First-principles data

rhombohedral AlMoO₃ (R-3, rhombohedral) was studied in r²SCAN+U, where its bulk modulus equals 225 GPa.